Measurements on Pb2O3 (P21/c) find a formation enthalpy of -491.7 kJ/mol (298 K). r²SCAN gives Pb2O3 (R-3) a formation energy from the elements of -1.08 eV per atom.
r²SCAN predicts that Co2Pt2Zn (I4/mmm) has a formation energy from the elements of -0.26 eV per atom.
HSE06+D3 predicts that Au1 Cs2 Cu1 O2 (Imm2) has a formation energy from the elements of -0.89 eV per atom.
r²SCAN gives Pa2U (P63mc) a formation energy from the elements of 0.12 eV per atom.
PBE0 gives Rb2HgZnF6 (Fm-3m) a formation energy from the elements of -2.38 eV per atom.
r2SCAN+U predicts that Cs4 F12 Fe2 K1 Li1 (R-3m) has a formation energy from the elements of -2.97 eV per atom.
Measurements on Ge1 P1 (C2/m) find a formation enthalpy of -21 kJ/mol, or -0.109 eV/atom (298.15 K). r2SCAN+D4 gives Ge1 P1 (P4/mmm) a formation energy from the elements of 0.10 eV per atom.
r²SCAN gives B2 Be1 Fe2 (P4/mbm) a formation energy from the elements of -0.30 eV per atom.
r²SCAN gives LaMgCo2Ni2 (Imm2) a formation energy from the elements of -0.07 eV per atom.
HSE06 gives Al1 Ca1 Cs1 F6 (F-43m) a formation energy from the elements of -3.63 eV per atom.
r²SCAN predicts that Al3 Ga3 Mo1 Pt1 (Cmmm) has a formation energy from the elements of -0.28 eV per atom.
r²SCAN gives Zr3Bi (Pm-3m) a formation energy from the elements of -0.24 eV per atom.
GGA-PBE predicts that Cr1 O6 Os1 Sr2 (I4/m) has a formation energy from the elements of -2.11 eV per atom.
r2SCAN+U gives Ac1 F1 Ni1 O2 (I4/mcm) a formation energy from the elements of -2.84 eV per atom.
r²SCAN predicts that B6 O13 Zn4 (I-43m) has a formation energy from the elements of -2.31 eV per atom.
r²SCAN predicts that Br1 Eu2 H3 (P-3m1) has a formation energy from the elements of -1.12 eV per atom.
r2SCAN+rVV10 gives Br6 In2 Pt1 (Fm-3m) a formation energy from the elements of -0.57 eV per atom.
r²SCAN gives Cu2 Ni1 (I4/mmm) a formation energy from the elements of 0.04 eV per atom.
PBE0 predicts that tetragonal Ruddlesden-Popper Sr3Hf2O7 has a formation energy from the elements of -3.34 eV per atom.
r2SCAN+rVV10 gives Ca1 Co2 O4 (P2_1/m) a formation energy from the elements of -1.99 eV per atom.
r²SCAN predicts that O6 Os1 Ru1 Sr1 (P312) has a formation energy from the elements of -1.68 eV per atom.
r²SCAN predicts that Cu1 Mo1 Ti4 (P4/mmm) has a formation energy from the elements of -0.02 eV per atom.
r2SCAN+D3 predicts that Au1 Bi1 Cl2 Se1 (Cmcm) has a formation energy from the elements of -0.67 eV per atom.
r²SCAN gives Ca1 Ge1 Li2 O4 (I-42m) a formation energy from the elements of -2.45 eV per atom.